Computed values

A Zn atom (bonded to 4 O at 1.96 to 1.99 Å) in amorphous ternary oxide containing indium and zinc in a mole ratio of 1 to 2 (pristine, quenched model 4) was studied in r²SCAN with semicore states (remark: such values missed their lab check; a learned potential made the glass), where its quadrupole coupling C_Q of ⁶⁷Zn equals -11.0 MHz. Cadmium substituting for zirconium in monoclinic ZrO2 (total magnetic moment 1 μB for q = -1 and 0 μB for q = -2) was studied in HISS (remark: one charge is never the lowest (negative U); such values missed their lab check), where its emission width at 0 K (electron capture at charge -1) equals 0.61 eV. a free-standing (100) film of 6 cation layers cut from antipolar orthorhombic (Pbca) Hf0.5Zr0.5O2 (indexed on a 10.0 × 5.2 × 5.1 Å cell, Hf and Zr in alternate planes, with 2 HCl taken up on each face per 27 Å² cell) was studied in one-shot HSE06 on r²SCAN+rVV10 orbitals and geometries (remark: not checked against measurements; sensitive to the arrangement of H; the k-mesh can miss a band edge), where its electron affinity (from the bulk band edge, mean of both faces) equals 3.91 eV. Within RPBE//r²SCAN+rVV10, the etch step (*O)3Si(OH) + HF(g) + HF(g) → (*O)3SiF + HF(g) + H2O(g) (HF replacing OH, with a second HF as the proton's relay) on amorphous SiO2 slab with an areal density of 4.1 OH per nm² (one Si at the site coordinated before the step to O at 1.59, 1.61, 1.64 and 1.65 Å, 1.45 nm² simulation cell) (remark: not checked against measurements; one patch of a glass that a learned potential made; one site of one small amorphous model; the surface is metastable, as it has a lower form) is found to have a co-adsorption energy of both molecules before reaction (negative if bound) of -0.82 eV, a reaction energy (from the separated reactants to the separated products) of -0.15 eV, a reaction energy (from the separated reactants to the separated products, at the best site found) of -0.33 eV, a reaction energy (from the separated reactants to the adsorbed products, before desorption) of -0.42 eV and a desorption energy of both gaseous products of 0.27 eV. An O atom (neighbours Zn at 2.00 Å (which has 4 O), Zn at 2.08 Å (6 O), In at 2.11 Å (5 O), In at 2.16 Å (5 O); 2.46 Å from the defect) at an O vacancy (charge +2; the missing O was bonded to 2 In and 1 Zn; nearest metals In at 2.3 Å, Zn at 2.6 Å, Zn at 2.8 Å, In at 2.9 Å and Zn at 3.2 Å) in a-InGaZnO (In:Ga:Zn = 2:1:2) was studied in LAK on r²SCAN geometries (remark: such values missed their lab check; a learned potential made the glass), where its quadrupole coupling C_Q of ¹⁷O equals 2.19 MHz and its field-gradient asymmetry η equals 0.67. Within harmonic transition-state theory on r²SCAN+rVV10//rev-vdW-DF2, the reaction Ir(CH2CHCHCH2)(Cp)* → Ir(cyclo[CCHCHCHCH])(CH2CHCHCH2)* + H* on Ir(111) precovered with 5.6 CO per nm² (1.61 nm² cell) (remark: the same calculation in rev-vdW-DF2 missed its lab check on clean surfaces' barriers; the barrier may be too low, as DFT didn't follow the whole path; any barrier to entering the layer is left out; may be too fast, as any rise to the separated fragments isn't counted) is found to have a log10 of the reaction probability per collision from the gas (300 °C, if the layer doesn't block it) of 0.0. Within DD-PBE0 on r²SCAN geometries, chromium interstitial in amorphous Si3N4 (ground-state site in each structural model, averaged over models) (remark: not checked against measurements; a learned potential made the glass; the guest binds to a flaw of the glass in some cells) is found to have a transition level above valence band (+3/+2) of 1.08 eV and a transition level above valence band (+2/0) of 2.39 eV. Within harmonic transition-state theory on r²SCAN+rVV10//rev-vdW-DF2, the reaction Co(iPr-amd)2* → Co(iPr-amd)* + iPr-amd* on Co/Si-terminated CoSi(100) precovered with 10.2 H per nm² (1.56 nm² cell, iPr-amd: N,N'-diisopropylacetamidinate) (remark: the same calculation in rev-vdW-DF2 missed its lab check on clean surfaces' barriers; the energy of spin polarization is rev-vdW-DF2's; only an estimate, as no saddle converged; the slab's lower magnetic state isn't used; may be too fast, as any rise to the separated fragments isn't counted; may be bound too weakly, as this method favours another spin) is found to have a log10 of the reaction probability per collision from the gas (300 °C, if the layer doesn't block it) of 0.0. An O atom (bonded to 1 Ga and 2 Zn; to 1 Ga and 3 Zn without the defect; 3.80 Å from the defect) at interstitial H (charge -1; as a hydroxyl; nearest metals Zn at 2.5 Å, Zn at 2.5 Å, In at 2.7 Å, Zn at 2.7 Å and Zn at 2.8 Å) in a-InGaZnO (In:Ga:Zn = 1:1:4) was studied in r²SCAN (remark: such values missed their lab check; a learned potential made the glass; metals trap two of the electrons, and in HSE06 such forms are almost never as stable as charge +1; includes a lasting rearrangement of the glass), where its quadrupole coupling C_Q of ¹⁷O equals -4.62 MHz and its field-gradient asymmetry η equals 0.37. Sulfur substituting for oxygen neighboring strontium substituting for hafnium in monoclinic HfO2 (charge -1, spin 1/2, on the O site with 3 Hf at a mean 2.08 Å, about C1 symmetry, nucleus: Hf with 6 O at 2.02 to 2.21 Å and 1 S at 2.49 Å, 2.49 Å from the atom with the most spin) was studied in HSE06 (remark: this charge is never the stable one; the isotropic part lacks core polarization), where its isotropic ¹⁷⁷Hf hyperfine coupling a equals -12.1 MHz and its axial ¹⁷⁷Hf hyperfine coupling b (A∥ = a + 2b) equals -0.67 MHz. Within HSE06 on r²SCAN geometries, a Ga atom (bonded to 4 O; 3.20 Å from the defect) at interstitial H (charge -1; as a hydroxyl; nearest metals Ga at 2.6 Å, Ga at 2.6 Å, Ga at 2.8 Å, Ga at 2.8 Å and In at 3.0 Å) in amorphous In-Ga oxide (In:Ga = 1:5) (remark: such values missed their lab check; a learned potential made the glass; the structure isn't a minimum in HSE06; metals trap two of the electrons, and in HSE06 such forms are almost never as stable as charge +1; includes a lasting rearrangement of the glass) is found to have a quadrupole coupling C_Q of ⁷¹Ga of -17.5 MHz. An H atom (neighbours Zn at 1.66 Å (which has 3 O), Zn at 1.66 Å (3 O); nearest O at 2.66 and 2.76 Å) at an O vacancy with one H 3.5 Å away (charge -1; as H on metal; the missing O was bonded to 1 In and 3 Zn; the metals nearest to the vacant site are In at 1.6 Å, In at 1.8 Å, Zn at 2.0 Å, Zn at 3.6 Å and In at 3.9 Å) in amorphous InGaZnO4 (cooled at 270 K/ps) was studied in r²SCAN (remark: such values missed their lab check, which had only other elements; a learned potential made the glass; metals trap two of the electrons, and in HSE06 such forms are almost never as stable as charge +1; includes a lasting rearrangement of the glass), where its quadrupole coupling C_Q of ²H equals 0.065 MHz and its field-gradient asymmetry η equals 0.47. Within r²SCAN + T-matrix and Boltzmann transport, Mg on C's site in 3C-SiC (F-43m) (charge +1, 1 unpaired electron, Mg relaxed off the site, like an interstitial beside a vacancy, no free-carrier scattering, 1e20 defects/cm³) (remark: this method missed its lab check on dopants that give free carriers; leaves out scattering by the defect's spin or reorientation; rough, as its electronic state depends on the k-points) is found to have a mean phonon-defect scattering rate from the mass change alone (2 THz) of 0.013 ns⁻¹, a mean phonon-defect scattering rate from the mass change alone (3 THz) of 0.070 ns⁻¹, a mean phonon-defect scattering rate from the mass change alone (4 THz) of 0.25 ns⁻¹, a mean phonon-defect scattering rate from the mass change alone (6 THz) of 1.7 ns⁻¹, a mean phonon-defect scattering rate from the mass change alone (8 THz) of 8.9 ns⁻¹ and a mean phonon-defect scattering rate from the mass change alone (12 THz) of 7.6 ns⁻¹. Manganese substituting for bismuth in tellurobismuthite (Bi2Te3) was studied in HSE06 (remark: a further charge may be stable; this method missed its lab check), where its highest stable charge equals 0.00 e and its lowest stable charge equals -1 e. As on N's site next to B on Ga's site in wurtzite GaN (P63mc) (net spin 1 μB at charge +1 and 0 μB at charge 0) was studied in HISS (remark: such barriers missed their lab check, and real ones can be far lower), where its classical capture barrier from the configuration-coordinate curves (electron capture at charge +1) equals 1.62 eV, its Marcus capture barrier (electron capture at charge +1) equals 1.75 eV and its Marcus capture barrier (hole capture at charge 0) equals 0.00 eV. Within rev-vdW-DF2, the atomic S adsorbate on the Si-terminated Mo3Si (110) facet (sulfur coverage of 1.5 nm⁻², most stable position) (remark: this method missed its lab check on pure metals) is found to have an adsorption energy (S taken from gaseous H2S minus H2, negative if exothermic) of -1.86 eV.